formula & symmetry & system & method & remark & result \\
\hline
Zn2Hg4Se3S3 & P1 & - & HSE06 hybrid DFT & - & atomic volume 25.4 Å3/atom \\
IrAgCu6 & P4/mmm & - & r2SCAN+SOC & - & atomic volume 12.6 Å3/atom \\
PbSiGe2 & C2/m & +3% uniaxial strain along [010], other dimensions held & PET-OMat-S (machine-learned potential) & - & lowest optical-branch frequency at the BZ center (negative for an imaginary mode) 29.61 cm-1 \\
Ti2BTe & R-3m & on the lattice of Hf2BTe & DFT (PBEsol) & - & electronic DOS in a window of about ±0.2 eV centered on the Fermi energy 0.769 states/eV per atom; avg. Fermi velocity vF 2.867 10⁵ m/s; unscreened plasma energy averaged over polarisation directions 3.376 eV; in-plane Drude plasma frequency 3.967 eV; Drude plasma energy ħω_p along the c axis 1.647 eV; direction-averaged resistivity scaling figure of merit (ρ0λ) 14.02 10⁻¹⁶ Ω m² \\
Sr2Rh3Zn & R-3m & - & PET-MAD-S 1.6 (machine-learned potential) & without LO-TO splitting & maximum zone-center phonon frequency (no LO-TO splitting) 214 cm-1 \\
AuAsO2 & P2_1/m & - & DFT (PBEsol) & - & mean separation ⟨d⟩ between gold and its 2 closest neighbors 2.052 Å \\
MgAgAl4 & C2/m & - & PET-OMat-S (machine-learned potential) & without LO-TO splitting & maximum zone-center phonon frequency (no LO-TO splitting) 299 cm-1 \\
SrAg2Y & Fm-3m & - & PET-OMat-S (machine-learned potential) & - & lowest optical-branch frequency at the BZ center (negative for an imaginary mode) 52.38 cm-1 \\
ordered Ga0.8Al0.2P0.8Sb0.2 & Imm2 & - & HSE06 hybrid DFT & - & atomic volume 21.9 Å3/atom \\
Sr2RhGaN & P4/mmm & - & DFT (PBEsol) & without LO-TO splitting & maximum zone-center phonon frequency (no LO-TO splitting) 755 cm-1 \\
AlBNP & Pmm2 & -3% biaxial strain in the (010) plane & HSE06 hybrid DFT & - & electronic DOS in a window of about ±0.2 eV centered on the Fermi energy 0.134 states/eV per atom; mean in-plane normal stress in the tension-positive convention -7.909 GPa \\
Ca2IrGaN & P4/mmm & - & HSE06 hybrid DFT & - & atomic volume 19.1 Å3/atom \\